DFT results

crystal, case, functional, remark, transition level above valence band of Si0.75Ge0.25 (+1/0) [eV]
Sb on Si's site near the interface of SiO2 on Si0.75Ge0.25(001) strained to Si, "1.7 Å from interface 1 in a-SiO₂, coordinated by 4 O", TASK, one site in one model; one charge is only metastable; includes a wider rearrangement of the stack; the same calculation in HSE06 missed its lab check, -0.33